Computed values

Q: What does r2SCAN+rVV10 give for the band of the bend of CH bonded to two C (mixed with the skeletal bend at CH bonded to two C and Hf; the 4th highest in wavenumber of 7 such; one mode per cell) at the reacting site after the step O-H* + Hf(MeCp)2Me(OMe) → O-Hf(MeCp)2(OMe)* + CH4 on hydroxylated (0001) surface of α-Al₂O₃ at a bridging OH coverage of 15.3 nm⁻² (cell area 1.4 nm²) (remark: the product may have lower forms)?
A: The share of the assigned vibration in the band is 20 %.

Q: What does r2SCAN+rVV10 give for tetragonal HfO₂:Al,P (P42/nmc, 6.25% Al and 6.25% P relative to all cations) (fully relaxed Hf₂₈Al₂P₂O₆₄ supercell, one special quasi-random structure) (remark: this method missed its lab check; the tetragonal cell is distorted, and is tetragonal only on average)?
A: The energy referenced to the monoclinic P2_1/c phase is -41.3 meV per formula unit.